Crystal, Space group, Case, Method, Remark, Result
gaseous Ge(OH)2, -, name: dihydroxogermanium, binary-encounter-Bethe (BEB) theory on G0W0 levels//ωB97X-D3(BJ), not checked against measurements, electron ionization (EI) cross-section peak energy 80 eV
"GB diffusion of O in fcc Cu, Σ9 (221)[1-10] symmetric tilt boundary", -, -, r²SCAN, this method missed its lab check, E(substitutional O) − E(most stable O state there) 0.27 eV; energy of the O interstitial relative to the lowest-energy O configuration there 0.00 eV
"dimerized (100) face of Si0.5Ge0.5, each dimer carrying OH on its silicon atom and H on its germanium atom, with the OH groups zigzagging from side to side along the row", -, "surface Ge atom (bonded to H, Si and Ge, and to Ru of the adsorbate; 1.4 Å below the adsorbate-free surface's top heavy atom) beside reacted RuO4 (split into O2Ru (on Ge and Si), O (on Si) and O (on Ge and Si)), coverage = 0.82/nm2", r2SCAN+rVV10, one random arrangement of the alloy; other products may be lower, bond length d(Ge-H) 1.55 Å; bond length d(Ge-Si) 2.38 Å; germanium–germanium bond length 2.44 Å; Ge–Ru(ads) bond length 2.44 Å
the reaction MoHCp(CO)3* → MoCp(CO)3* + H* on Mo(110) precovered with 11.4 O per nm², -, 1.75 nm² cell, harmonic transition-state theory on optB88-vdW//rev-vdW-DF2, "the same calculation in rev-vdW-DF2 missed its lab check on clean surfaces' barriers; a bond is so stretched that an adsorbate may be little more than its pieces; it may split as it lands; the layer has a lower arrangement that the search missed; may be too fast, as any rise to the separated fragments isn't counted", lg(k_fwd/s⁻¹) at 200 °C 5.7; lg(k_fwd/s⁻¹) at 300 °C 7.0; lg(k_fwd/s⁻¹) at 400 °C 7.9
GeO2 in non-crystalline form, -, "reaction Ge-O + CH3OH → Ge-OCH3 + H-O of one molecule with one Ge-O bond, site selected as typical, Ge–O distance 1.76 Å, first shell of 4 O for the attacked Ge and 2 Ge for the leaving O, Ge–O–Ge = 126°", r2SCAN+rVV10, this method missed its lab check on reaction energies; a learned potential made the glass; the attacked bond doesn't fully break, E(product) − E(empty glass) − E(free molecule) 0.22 eV
iridium, Fm-3m, "decohesion at a (111) layer of phosphorus atoms substituting for iridium, Γ_P = 3.91 nm⁻² (1 per 4 primitive 2D cells), cell charge q = 0, cleaved between atomic planes spaced by 2.22 Å", r²SCAN, not checked against measurements, W_sep(with P) − W_sep(pure) per P atom for rigid cleavage -1.33 eV; ideal cleavage strength (rigid separation) 34.7 GPa; relative change in maximum cleavage stress compared with the pristine crystal -18.2 %
lateral Ru diffusion within the coincidence-lattice interface of Rh(111) on N-terminated TiN(111), -, "lattices matched 16:13 by surface cells, in-plane rotation 13.9°, TiN lattice strained to fit by -0.4% and -0.4%", RPBE, the same calculation in r2SCAN missed its lab check; an idealized interface, "Ea along [-101], with any defect formation energy included 2.18 eV; Ea along [1-21], with any defect formation energy included 2.18 eV"
the aqueous cleavage of the Si-H bond of SiH2(OH)-H by F⁻, -, "3 further explicit waters, etchant at 1 mol/L, an alternative to the lowest path found, associative path", ωB97M-V/SMD//B3LYP-D4, this method missed its lab check, maximum Gibbs energy rise from the reactants or any minimum to a later transition state at 25 °C 87.7 kJ/mol
"fluorinated monoclinic HfO2(-111), with 18.3 F per nm²", -, "surface F atom (bonded to 2 Hf; 0.3 Å below the adsorbate-free surface's top heavy atom; one of 2 alike) beside intact adsorbed MgCp2, coverage 0.76 per nm²", r2SCAN+rVV10, "the surface is metastable, as it has a lower form; partly dissociated, with a bond stretched by over 18%; a bond of the surface opens", minimum bond distance r_min(F–Hf) 1.94 Å; largest bond length d(F–Hf) 2.56 Å
polar orthorhombic (Pca21) Hf0.5Zr0.5O2 with Er on 6.25% of the cation sites and compensating vacancies on 1.56% of the O sites, -, "(001)-oriented film at -2% epitaxial strain, biaxial, one Hf15Zr15Er2O63 special quasirandom structure, uniform switching through the t-phase", LDA, not checked against measurements, "ferroelectric switching energy barrier 35.7 meV per formula unit; energy of the switched state referenced to the as-built state, dopants staying on the same sites 14.6 meV per formula unit; spontaneous polarization Ps (half the switched charge along c) 55.7 μC/cm²"
amorphous In-Zn mixed oxide with a molar In-to-Zn ratio of 1:3, -, "In atom (bonded to 5 O; 2.71 Å from the defect) at interstitial H (charge +1; as a hydroxyl; nearest metals Zn at 2.3 Å, In at 2.5 Å, In at 2.5 Å, In at 2.7 Å and In at 2.8 Å)", HSE06 on r2SCAN geometries, "such values missed their lab check, which had only other elements; a learned potential made the glass", ¹¹⁵In quadrupolar coupling constant C_Q -201 MHz
"Br-covered CoSi2(111), Si-Co-Si trilayer terminated (16.4 Br per nm², starting from the bare surface)", -, cell area 1.10 nm², r2SCAN+rVV10, "a rebuilt layer, which a real surface needn't reach; from a provisional projection; r2SCAN+rVV10's magnetism here may be an artefact", "average ICOHP of the Br-Si bonds for added Br coordinated to 1 Si -6.45 eV; avg. Br-Si bond order from ICOBI, added Br on 1 Si 0.92"
"clean α-quartz SiO2(0001), reconstructed with Si–O–Si bridges", -, "C atom (bonded to 3 H and C; one of 2 alike) of intact adsorbed AlMe2(OiPr), coverage = 0.70/nm2", PBEsol ΔSCF on r2SCAN+rVV10 geometries, "its lab check passed, but had no case like this", "C 1s binding energy (referenced to the vacuum level of the adsorbate-free surface, calibrated to one measured line) 290.54 eV"
bare NiAl(110), -, "ordered monolayer of the thiol C11H24OS (R-SH → RS* + ½ H2, R = 11-hydroxyundecyl), 4.33 molecules per nm², 1 per cell", optB88-vdW on rev-vdW-DF2 geometries, not checked against measurements; noisy by about 0.05 eV, work function Φ of the uncoated substrate 4.92 eV
borophosphosilicate glass with three B and two P to 14 Si (modelled as Si28B6P4O75), -, "reaction Si-O + HBr → Si-Br + H-O of one molecule with one Si-O bond, at one 1.62 Å bond picked for a low transition state, with the attacked Si bonded to 4 O, and the leaving O to 1 B and 1 Si at an angle of 123° to the bond", PBE0-D3(BJ) on r2SCAN+rVV10 geometries, "barely checked against measurements; the glass is a bond-switching model; probably about 0.2 eV too low, to judge by coupled cluster on molecules; a higher saddle may lie on the way", barrier height ΔE‡ relative to the infinitely separated molecule and glass 0.69 eV; Ea (from the molecule's lowest state next to the bond) 1.01 eV
amorphous phase of In-Ga-Zn-O with 2:1:3 cation stoichiometry, -, "Zn atom (bonded to 4 O; 3.82 Å from the defect) (the lower in coupling of 2 such) at interstitial H (charge +1; as a hydroxyl; nearest metals Ga at 2.4 Å, In at 2.5 Å, Zn at 2.6 Å, Zn at 2.7 Å and In at 3.2 Å)", r²SCAN, such values missed their lab check; a learned potential made the glass; includes a lasting rearrangement of the glass, nuclear quadrupole coupling constant C_Q of ⁶⁷Zn -19.7 MHz; ηQ 0.53
wurtzite aluminum nitride, -, "B_Al-N_i, charge state -1, Cs symmetry", RPBE at r2SCAN's lattice, -, defect bond length d_N-B (shortest) 1.477 Å
amorphous Ga-Zn mixed oxide with a molar Ga-to-Zn ratio of 1:1, -, "Ga atom (bonded to 4 O; 3.85 Å from the defect) at interstitial H (charge -1; as a hydroxyl; nearest metals Ga at 2.5 Å, Ga at 2.6 Å, Zn at 2.6 Å, Zn at 2.9 Å and Zn at 3.4 Å)", HSE06 on r2SCAN geometries, such values missed their lab check; a learned potential made the glass; metals trap two of the electrons; includes a lasting rearrangement of the glass, ⁷¹Ga quadrupole coupling constant (C_Q) 13.3 MHz
amorphous Ga2O3, -, "O atom (bonded to 3 Ga; to 4 Ga without the defect; 3.26 Å from the defect) at an O vacancy (charge +2; the missing O was bonded to 3 Ga; nearest metals Ga at 1.6 Å, Ga at 2.1 Å, Ga at 2.2 Å, Ga at 3.1 Å and Ga at 3.3 Å)", r²SCAN, such values missed their lab check; a learned potential made the glass; includes a lasting rearrangement of the glass, C_Q (e²qQ/h) of ¹⁷O -3.43 MHz; ηQ 0.10
cubic gallium arsenide, -, "Se_As-Si_As, charge 0, Cs symmetry, local vibrational mode: the 3rd highest of 3, mainly a stretch of Ga-Si", r²SCAN, -, harmonic vibrational frequency shift on substituting ³⁰Si for the defect's ²⁸Si -10.0 cm-1
defect complex of N_O and H near the interface of amorphous HfO2 on amorphous InGaZn4O7, -, "d_int = 0.5 Å (in a-InGaZn4O7, from interface #1)", HSE06, one site in one model; the defect moves or rebonds away from this site; the passivant doesn't stay bonded at the defect; includes a wider rearrangement of the stack; its depth differs with its charge; not checked against measurements, energy gain on capture of a free H atom (positive if bound) without change of the charge state +3 3.28 eV
SiC, P63mc, "Cl on C's site at the C core of the basal 90° Shockley partial, 4H polytype, Burgers vector 1/3⟨1-100⟩, line along ⟨11-20⟩, glide plane (0001), core structure: glide set, with the single-period reconstruction, one defect per 12.3 Å of line", HSE06 on r2SCAN geometries, not checked against measurements, bulk defect level (+1/0) above Ev 2.52 eV; bulk defect level (0/-1) above Ev 2.86 eV
zinc-blende cadmium telluride, F-43m, "Na_Cd-V_Cd, charge -1, atom: Te with 1 Te at 2.79 Å, 2 Cd at 2.91 Å and 1 Na at 3.08 Å, 2.4 Å from the defect", PBEsol ΔSCF on r2SCAN geometries, "such values missed their lab check, which had only other elements; less sure, as charge may have moved towards the hole", "EB(Te 3d) − EB(Te 3d, perfect crystal) 0.23 eV"
near-interface In_Si in an a-SiO2/a-InGaZnO4 stack, -, "2.1 Å into the amorphous SiO2 from interface 2, at a site bonded to 4 O, Fermi level at the VBM of amorphous InGaZnO4, against tetragonal In and Si", r²SCAN, one site in one model; includes a wider rearrangement of the stack; not converged with the cell's size; not checked against measurements, defect formation energy in charge state +1 5.26 eV; defect formation energy in charge state 0 5.63 eV; defect formation energy in charge state -1 5.72 eV